DFT results

GaAs, point defect Asᵢ, total magnetization (μB): 0 for q = +1, 1 for q = 0, metastable minimum for q = 0
functional: HISS
remark: such values missed their lab check
vertical photoionization energy for electron emission from charge state 0: 1.38 eV
vertical optical emission energy, defect to valence band, charge 0 before capture: 0.33 eV

bare (100) surface of MgO, ordered monolayer of the amine C6H7N (R-NH2 → RNH2*, R = phenyl), packing density 3.79 molecules/nm², 2 per supercell
functional: r2SCAN+rVV10 on rev-vdW-DF2 geometries
remark: not checked against measurements
energy of reaction per attached molecule starting from the unfunctionalised substrate and the gas (negative if downhill): -1.03 eV

amorphous In-Ga-Zn-O (In:Ga:Zn = 2:1:2), O atom (neighbours Zn at 1.92 Å (which has 4 O), Zn at 2.00 Å (4 O), In at 2.05 Å (6 O)), quenched sample no. 7, free of defects, convolved with a 1 eV broadening function, energies calibrated on the observed peak of ZnO
functional: r2SCAN with a full core hole
remark: not checked against measurements; a learned potential made the glass
maximum cross-section σ_max of the 1st of 4 O K-edge absorption peaks: 0.70 Mb
peak absorption cross section at the oxygen K edge (2nd peak out of 4): 0.69 Mb
O K-edge NEXAFS cross section at the 3rd of 4 maxima: 0.70 Mb
σ_abs at the 4th of 4 O K-edge maxima: 0.55 Mb

transition state of the gas-phase protolysis Ru(Me-amd)2(CO)2 + HCl → Ru(Me-amd)Cl(CO)2 + HMe-amd, singlet path, step 2 of 2; HMe-amd: N,N'-dimethylacetamidine, Me-amd: N,N'-dimethylacetamidinate
functional: ωB97X-D3(BJ)
distance between the H and N atoms that become bonded in the reaction: 1.07 angstrom
hydrogen-nitrogen bond order from Mayer analysis for the bond that the reaction forms: 0.73

aqueous half-reaction [Sn(C₆H₄O₂)(OH)₄]²⁻ + 2 H⁺ + 2 e⁻ → [Sn(C₆H₄O₂)(OH)₂]²⁻ + 2 H₂O, ligand, in any protonation state: catecholate
functional: ωB97M-V/SMD//B3LYP-D4 with no outer waters
remark: this method missed its lab check; the method's mean absolute error on like measurements is 0.49 V
standard redox potential (vs. SHE): -0.13 V

cubic Y₂O₃ (space group Ia3̄), (Zr_Y–Al_Y) defect complex, ground-state configuration in each charge state
functional: HSE06 hybrid DFT
remark: the supercell may bias an open shell's anisotropy; unreliable, as a carrier is only weakly bound; not checked against measurements
formation energy change ΔE_form of the defect in charge state 0 for a -1.5% hydrostatic change in cell volume: -197 meV
formation energy change ΔE_form of the defect in charge state 0 for a +1.5% hydrostatic change in cell volume: 174 meV
formation energy shift for q = 0 under -2% in-plane biaxial strain on (001), energetically preferred orientation: -421 meV
formation energy shift for q = 0 under +2% in-plane biaxial strain on (001), energetically preferred orientation: 50 meV
ΔE_form (-1% strain, uniaxial stress ∥ [110], q = 0, most stable orientation): -132 meV
ΔE_form (+1% strain, uniaxial stress ∥ [110], q = 0, most stable orientation): -35 meV

wurtzite GaN (space group P63mc), Ca on Ga's site next to interstitial F, charge -2, Cs symmetry, local vibrational mode: the highest of 8 found about its light atoms, mostly of atoms other than the defect's F
functional: PBEsol at r2SCAN's lattice
remark: further local modes may be missing
harmonic vibrational wavenumber: 793 cm⁻¹

bare GaSb(110), etch step *Ga + *SbH2 + HF(g) → *Ga-F + SbH3(g) (HF turning SbH2 into SbH3; once the site has reacted with 2 HF), 1.58 nm² cell
functional: HSE06-D3(BJ)//r2SCAN+rVV10
remark: not checked against measurements; a better way to the gas may need less; a higher saddle may lie on the way; the reference surface relaxed to a lower form
max_(i<j) (Ej − Ei) along the reaction path, including desorption: 2.14 eV

free-standing wz-AlN(0001) (bulk space group P6_3mc, thickness of 6 cation layers), 2 by 2 cell, the positive face taking up 2 F⁻ and the negative face the same number of H⁺ for every 33 Å²
functional: LDA on r2SCAN+rVV10 geometries
remark: not checked against measurements; includes the effect of the field from its faces' net charge; the bare film is only metastable
E(products) − E(reactants) per pair of charges put on the faces when the bare slab takes up HF: -6.088 eV

Ni₂Al₃ (space group P3̄m1), rhodium diffusion by exchange with a vacancy, substitutional on the Al site, paired with an Al vacancy, chemical potentials limited by the elemental phases or spontaneous vacancy formation, competing compounds neglected
functional: PBEsol on r2SCAN geometries
remark: the same calculation in r2SCAN missed its lab check; diffusion in real samples may be far faster
activation energy for diffusion including vacancy formation in the nickel-rich limit: 3.06 eV
activation energy for diffusion including vacancy formation in the aluminum-rich limit: 4.10 eV

argutite (GeO₂), point defect Sc_Ge, charge 0, spin 1/2, about Cs symmetry, nucleus: O with 2 Ge at 1.95 to 1.97 Å and 1 Sc at 2.16 Å, with the most spin
functional: DD-PBE0 on HSE06 geometries
isotropic ¹⁷O hyperfine constant A_iso: -50.8 MHz
anisotropic ¹⁷O hyperfine coupling constant b (A∥ = a + 2b): -120 MHz
nuclear quadrupole coupling constant of ¹⁷O: -11.6 MHz
Voronoi atomic spin population ρ: 0.784 electrons

surface reaction RuCl₂(CO)₃_ads → RuCl(CO)₃_ads + Cl_ads on Ru(0001) with 7.9 × 10¹⁴ cm⁻² of preadsorbed NH, 1.02 nm² of surface per periodic cell
functional: rev-vdW-DF2
remark: this method missed its lab check on clean surfaces' barriers; the layer rearranges into a higher form than its reference, and a lower one may exist; the barrier may be too high, as the path starts above the reactants' lowest state
transition-state energy relative to the adsorbed reactant: 0.71 eV

amorphous Ga2O3, O atom (bonded to 3 Ga; 3.68 Å from the defect) (the higher in coupling of 2 such) at an O vacancy (charge 0; the missing O was bonded to 4 Ga; nearest metals Ga at 2.0 Å, Ga at 2.1 Å, Ga at 2.3 Å, Ga at 2.3 Å and Ga at 3.1 Å)
functional: HSE06 on r2SCAN geometries
remark: such values missed their lab check; a learned potential made the glass
C_Q (e²qQ/h) of ¹⁷O: 5.56 MHz

GaP, (Hᵢ–Zn_Ga) defect complex, charge -1, spin 1/2, about Cs symmetry, nucleus: H with 1 P at 1.51 Å, part of the defect, 4.08 Å from the atom with the most spin
functional: r2SCAN on HSE06 geometries
remark: this charge is never the stable one
A_iso(¹H): 425 MHz
T(¹H) (A∥ = A_iso + 2T): 0.96 MHz
Voronoi atomic spin population ρ: 0.204 electrons

gallium dangling bond back-bonded to three arsenic atoms near the interface of Al₂O₃ with the (110) surface of In₀.₅Ga₀.₅As, 1.2 Å into the In0.5Ga0.5As from interface 1, the upper (110) face of In0.5Ga0.5As against Al2O3, total charge 0, reaction: Ga-H + H2O → Ga-OH + H2
functional: r2SCAN+rVV10
remark: one path at one site in one model; not checked against measurements
activation energy of the forward reaction: 0.82 eV

Nb(CH₃)₃Cl₂* → Nb(CH₃)₂Cl₂* + CH₃* on Si-terminated NbSi₂(101̄2) with 6.5 CH₃ nm⁻² preadsorbed, 1.53 nm² of surface per periodic cell
functional: RPBE//rev-vdW-DF2
remark: the barrier may be far too high, as the path may not begin at the reactant's lowest pose; the saddle has no imaginary mode on a rigid slab; the surface itself rearranges; the layer rearranges into a higher form than its reference, and a lower one may exist; may include a further rebuilding of the surface
ETS relative to the gas-phase reactant: 4.06 eV